First-principles data

amorphous ternary oxide containing gallium and zinc in a mole ratio of 1 to 5, Zn atom (bonded to 4 O; to 5 O without the defect; 2.21 Å from the defect) at an O vacancy holding two H (charge 0; as two H on metals; the missing O was bonded to 1 Ga and 3 Zn; nearest metals Ga at 1.6 Å, Zn at 2.1 Å, Zn at 2.2 Å, Zn at 3.0 Å and Zn at 3.5 Å) by r2SCAN (remark: not checked against measurements; a learned potential made the glass; includes a lasting rearrangement of the glass; with the core hole its sign may differ) → initial-state Zn 1s core-level shift (CLS) from the mean Zn binding energy in the defect-free film 0.12 eV, Zn 1s binding energy shift in the initial-state approximation, relative to the same atom without the defect 0.29 eV